DFT results

formula; space group; method; calculated energy band gap [eV]
Sn₈AuIn; C222; PBE; 0.00